LaCoAs in I4₁md, No. 109, in the LaRhAs lattice by DFT-HSE06 -> lowest optical phonon frequency at Γ (imaginary shown as negative) 86.56 cm-1